Computed values

1. Tl2NiPdCl6 [Fm-3m, No. 225]: r2SCAN+U electron effective mass 0.54 m_e
2. ordered Mg0.5Zn0.5Cu2 [F-43m, No. 216]: r2SCAN meta-GGA field gradient Vzz (Mg) 0.00 ×10²¹ V/m², field gradient Vzz (Cu) -6.88 ×10²¹ V/m², field gradient's asymmetry (Cu) 0.00, quadrupole coupling size (Cu) 36.6 MHz, highest NQR line (Cu) 18.3 MHz, field gradient Vzz (Zn) 0.00 ×10²¹ V/m²
3. NpRu2Si2 [I4/mmm, No. 139]: r2SCAN meta-GGA unscreened plasma energy of free electrons 3.62 eV, lowest plasmon 17.18 eV, sunlight absorbed by an opaque piece 47 %, daylight through a 10 nm film 26 %, mean interband ε2 from 800 to 2500 nm 28
4. ErIr2Si2 [I4/mmm, No. 139]: r2SCAN meta-GGA resistivity times mean free path along worst axis 20.5 ×10⁻¹⁶ Ω m²
5. CuSiAsS [R3m, No. 160]: HSE06 hybrid DFT calculated least direct gap 1.26 eV, calculated band gap with spin-orbit coupling 0.99 eV
6. ThPuBr6 [R-3, No. 148]: r2SCAN+U mean Bader basin volume (Th) 21.7 Å³, mean Bader basin volume (Pu) 25.2 Å³, mean Bader basin volume (Br) 41.4 Å³
7. Hf3Au2Ga4 [C2/m, No. 12]: r2SCAN meta-GGA mean interband ε2 from 800 to 2500 nm 30
8. Mg2Rh5Ge [Pbam]: r2SCAN meta-GGA plasma frequency 2.75 eV, rms Fermi velocity 2.41 ×10⁵ m/s, resistivity times mean free path 17.2 ×10⁻¹⁶ Ω m², lowest plasma frequency 2.68 eV, highest plasma frequency 2.82 eV, resistivity times mean free path along best axis 16.3 ×10⁻¹⁶ Ω m²
9. Zn7O2(AsO6)(AsO4) [Imma, No. 74]: HSE06 hybrid DFT calculated least direct gap 2.67 eV, calculated band gap with spin-orbit coupling 2.66 eV
10. Cs4Ca3Cl10 [I4/mmm, No. 139]: r2SCAN+rVV10 hole mass (in the ab plane) 4.2 m_e, hole mass (along c) 15 m_e
11. Nb2Pd [Fmmm]: r2SCAN meta-GGA interband ε2 (0.5 eV) 59, interband ε2 (0.75 eV) 50, interband ε2 (1 eV) 43, interband ε2 (1.25 eV) 45, interband ε2 (1.5 eV) 44, interband ε2 (2 eV) 31
12. TaVRu2 [P4/mmm, No. 123]: r2SCAN meta-GGA resistivity times mean free path along worst axis 10.9 ×10⁻¹⁶ Ω m²
13. SrCuSn2Se4 [Cmcm, No. 63]: r2SCAN+rVV10 formation energy -0.84 eV/atom
14. YFeC [Imma, No. 74]: r2SCAN meta-GGA absorption of a small sphere in water (400 to 700 nm) 17 μm²/μm³, absorption of a small sphere in water (700 to 1350 nm) 5.8 μm²/μm³
15. La2Cu3Ga2 [C2/m, No. 12]: r2SCAN meta-GGA states at the Fermi level 0.73 per eV per atom
16. C10H10N8Ni [P-1, No. 2]: r2SCAN+rVV10 elastic constant (C45) -0.9 GPa, elastic constant (C46) 1.9 GPa, elastic constant (C56) -1.1 GPa